First-principles data

Within DFT-r2SCAN, the Zn$_{Mo}$ defect in WC-type molybdenum monocarbide (1 out of 18) is found to have a ΔE$_{sub}$ of 4.24 eV.
The N$_{S}$ defect (site 3 of 4) in LiMoS$_{2}$ (lithium molybdenum sulfide) (P$\bar{1}$, triclinic) (1 out of 24) was studied in DFT-PBEsol, where its ΔE$_{sub}$ equals 2.22 eV.
Within DFT-HSE06, the As$_{Si}$ defect (3-fold site) in Hf$_{3}$Ni$_{2}$Si$_{4}$ (hafnium nickel silicide) (C2/m, monoclinic) (1 out of 12) is found to have a ΔE$_{sub}$ of 0.73 eV.
The In$_{Ag}$ defect in CaPt$_{4}$Ag intermetallic (F$\bar{4}$3m, cubic) (1 out of 8) was studied in DFT-PBEsol, where its ΔE$_{sub}$ equals -0.94 eV.
Within SOGGA, Au substituting for Zn in MgAgZn2 (I4/mmm) (1 in 16) (remark: doubtful: it includes the strain energy of another functional's geometry) is found to have a ΔE$_{sub}$ of -0.86 eV.
Y substituting for U in UReB3 (P63/mmc) (1 in 6) was studied in PET-OMat-S (machine-learned potential), where its ΔE$_{sub}$ equals 0.43 eV.
Within DFT-HSE06, the Ge$_{Sn}$ defect in SnHgS$_{2}$ (tin mercury sulfide) (P$\bar{3}$m1, trigonal) (1 out of 9) (remark: doubtful: it includes the strain energy of another functional's geometry) is found to have a ΔE$_{sub}$ of 0.78 eV.
Within DFT-r2SCAN, vanadium at the Ti position (site 3 of 3) in Ti$_{3}$CrAl$_{2}$C$_{2}$ (titanium chromium aluminum carbide) (P3m1, trigonal) (1 out of 12) is found to have a ΔE$_{sub}$ of 0.41 eV.